{"formula": "Sr3Ir2Zn3", "sg": "Cmcm", "xc": "r2SCAN", "interband ε2 (3 eV)": 9.3, "interband ε2 (5 eV)": 4.1}
{"formula": "La6RuGa2", "sg": "P-62m", "xc": "r2SCAN", "bulk modulus [GPa]": 49}
{"formula": "FePt3", "sg": "I4/mmm", "xc": "r2SCAN", "states at Fermi level with spin-orbit coupling [per eV per atom]": 0.73, "cohesive energy with spin-orbit coupling [eV/atom]": 5.25}
{"formula": "SrCaNi", "sg": "P2_1/m", "xc": "r2SCAN+rVV10", "states at the Fermi level [per eV per atom]": 0.70}